DFT results

| Crystal | Symmetry | Case | Functional | Remark | Room-temperature resistivity [μΩ-cm] | observed |
|---|---|---|---|---|---|---|
| Ti-Ag-Zn compound Ti4AgZn | P4/mmm | - | GGA-PBEsol | - | 60.5 | - |
| BaMgAl3 | I-4m2 | - | r²SCAN | - | 23.2 | - |
| Co4HfTiSi4 | Cmmm | - | r²SCAN | - | 16.5 | - |
| HfZrSnC | P-6m2 | - | r²SCAN | - | 18.9 | - |
| Ba-Pt-Sn compound BaPtSn2 | R-3m | - | r²SCAN | - | 22.9 | - |
| La-Au-Cd compound LaAu2Cd2 | I4/mmm | - | r²SCAN | - | 16.1 | - |
| In3Li | Pm-3m | on the lattice of In3Ga | GGA-PBEsol | doubtful: two programs disagree under PBEsol | 11.8 | - |
| titanium tantalum carbide (TiTa5C3) | R3 | - | GGA-PBEsol | - | 37.4 | - |
| Pd-Cu compound Pd3Cu | P6_3/mmc | - | GGA-PBEsol | - | 11.7 | - |
| LaB2C2 | I4/mcm | keeping the YB2C2 lattice | GGA-PBEsol | - | 10.6 | - |
| Ca-Ag-La compound CaAg2La | Fm-3m | - | r²SCAN | - | 26.0 | - |
| Hf4AsGaN2 | P-6m2 | on the lattice of Hf4AuGaN2 | GGA-PBEsol | - | 40.9 | - |
| Sr-Mg-Ir-Ga compound SrMgIrGa | R3m | - | GGA-PBEsol | - | 32.0 | - |
| Zn-Zr-Sn compound ZnZr2Sn | I4/mmm | keeping the MgZr2Sn lattice | GGA-PBEsol | - | 22.5 | - |
| Ca-Ag-Cu compound Ca3Ag2Cu | Cmmm | - | GGA-PBEsol | - | 12.1 | - |
| Ca2SiAl | Cmcm | keeping the Ca2GaAl lattice | GGA-PBEsol | - | 41.9 | - |
| Zr-In-Mg compound Zr2InMg | P4/mmm | - | GGA-PBEsol | - | 32.3 | - |
| La3SeS2 | P-3m1 | - | GGA-PBEsol | - | 19.2 | - |
| ScTi2Al4 | I4/mmm | - | GGA-PBEsol | - | 31.4 | - |
| Ti-V-Pt compound Ti2VPt | P4/mmm | - | r²SCAN | - | 21.0 | - |
| face-centered cubic Au | - | +0.75% axial strain in the [111] direction | r²SCAN | doubtful: the cell may not be fully relaxed | 2.9 | unstrained Au (Fm-3m): resistivity = 2.19 μΩ cm (293 K) |
| Sr-Mg-Cd compound SrMgCd5 | I-4m2 | - | GGA-PBEsol | - | 12.5 | - |
| ZrRuIrSi2 | I-4m2 | on the lattice of ZrRuCoSi2 | GGA-PBEsol | - | 15.8 | - |
| Ta-Mo compound TaMo2 | Cmmm | - | r²SCAN | - | 4.5 | - |
| TiSi4TaC6 | P3m1 | -1.2% biaxial strain in the (10-10) plane | r²SCAN | doubtful | 186.8 | - |
| Y-Pd-Zn-Al compound Y2PdZnAl4 | Amm2 | - | GGA-PBEsol | - | 40.4 | - |
| Ba-Zn-In-Sn compound BaZn2InSn | I-4m2 | - | r²SCAN | - | 22.0 | - |
| lanthanum nickel zinc germanide (LaNiZnGe) | R3m | - | r²SCAN | - | 49.3 | - |
| HfTaZn | Ima2 | - | r²SCAN | - | 53.9 | - |
| Hf-Rh-Ga compound HfRh2Ga | I4/mmm | - | r²SCAN | - | 15.5 | - |
| MgY2Cd | P4mm | - | GGA-PBEsol | - | 40.8 | - |
| Ti-In-Al compound Ti3InAl2 | P4/mmm | - | GGA-PBEsol | - | 18.1 | - |